Crystal; Symmetry; Case; Theory; Remark; Result
rhombohedral Ge₃Bi₂S₆; R3m; -; hybrid DFT (HSE06); -; N(E) within ~0.4 eV of EF 0.145 states/eV per atom
AlB2-type TiB₂; P6/mmm; Ti-site Ca, substitution level 1/8; HSEsol; -; N(E) within ~0.4 eV of EF 0.138 states/eV per atom
Ti2VSi6; C222; neutral Ti vacancy, 36-atom cell; r²SCAN+D3(BJ); -; N(E) within ~0.4 eV of EF 0.371 states/eV per atom
WAl3; C2/m; neutral Al vacancy (site 1 of 6), 32-atom cell; DFT-PBEsol; -; N(E) within ~0.4 eV of EF 0.366 states/eV per atom
tetragonal MnFe₅Ni₆; P4/mmm; Ni-site Pt (site 2 of 3), 16.7% Pt-doped; DFT (r2SCAN); -; "N(E) within ~0.4 eV of EF 0.611 states/eV per atom; spin polarisation in the vicinity of the Fermi level -49.09 %; net spin magnetization integrated over the cell 21.4 μ_B; largest on-site spin moment 3.549 μ_B"
rhombohedral PtTe; R3̄m; Pt-site P, substitution level 1/14; optB88-vdW; -; N(E) within ~0.4 eV of EF 0.491 states/eV per atom
ZrCl; -; neutral Cl-on-Zr antisite in a sheet, periodic cell with 36 atoms; hybrid DFT (HSE06); -; N(E) within ~0.4 eV of EF 0.325 states/eV per atom
YPdTl; P31m; Au substituting for Tl, 1 in 9; hybrid DFT (HSE06); -; N(E) within ~0.4 eV of EF 0.511 states/eV per atom
tetragonal PdZn₈; I4/mmm; neutral H in an interstitial position, periodic cell with 27 atoms; r²SCAN+SOC; -; N(E) within ~0.4 eV of EF 0.248 states/eV per atom
hexagonal Ti₄AuGaC₂; P6̄m2; Ga-site Ge, substitution level 1/4; r²SCAN-L; -; N(E) within ~0.4 eV of EF 0.566 states/eV per atom
orthorhombic V₄Cr₃Ru; Pmmm; -; hybrid DFT (HSE06); -; "N(E) within ~0.4 eV of EF 0.489 states/eV per atom; Hill-averaged shear modulus GH 80.11 GPa; polycrystalline Young's modulus (Hill) 218.2 GPa; Hill-averaged Poisson ratio 0.362; aggregate compressional wave velocity VP 6.878 km/s; transverse sound velocity vt of the polycrystalline aggregate 3.200 km/s"
VO₂(R); -; O-site Si, 6.25% Si-doped; TM; doubtful: the cell's symmetry or starting geometry may have kept it from a lower structure; "N(E) within ~0.4 eV of EF 0.470 states/eV per atom; spin polarisation in the vicinity of the Fermi level 53.39 %; net spin magnetization integrated over the cell 7.054 μ_B; largest on-site spin moment 1.389 μ_B"
tetragonal Fe₄Pt₂Pd; I4mm; -; DFT-PBEsol; -; "N(E) within ~0.4 eV of EF 1.030 states/eV per atom; spin polarisation in the vicinity of the Fermi level -5.40 %; largest on-site spin moment 2.809 μ_B"
monoclinic Fe₂SiGe; P2₁; -; hybrid DFT (HSE06); -; "N(E) within ~0.4 eV of EF 0.272 states/eV per atom; spin polarisation in the vicinity of the Fermi level -8.21 %; largest on-site spin moment 2.225 μ_B"
trigonal TiSn₂S₆; P3̄1m; Sn-site Sb, 16.7% Sb-doped; r²SCAN+rVV10; -; N(E) within ~0.4 eV of EF 0.168 states/eV per atom
monoclinic Sr₂CaAg₂Al₇; C2/m; neutral Sr vacancy, periodic cell with 36 atoms; vdW-DF-cx; -; N(E) within ~0.4 eV of EF 0.428 states/eV per atom